DFT (r2SCAN) gives L12 DyAl3 a mass that the first step takes up as Al of 11.1 %.
DFT (r2SCAN) predicts that Ca2CuAl4Ge2 (space group I4/mmm) has a mass that the first step takes up as Al of 3.1 %.